Calculated properties

Holes in the valence band of Cu2ZnSiSeS3 (Cm, no. 8) was studied in r2SCAN+SOC, where its Seebeck coefficient at 600 K (doping 1e+18 per cm³) equals 709 μV/K, its Seebeck coefficient at 600 K (doping 1e+19 per cm³) equals 512 μV/K, its Seebeck coefficient at 600 K (doping 1e+20 per cm³) equals 320 μV/K and its Seebeck coefficient at 600 K (doping 1e+21 per cm³) equals 160 μV/K.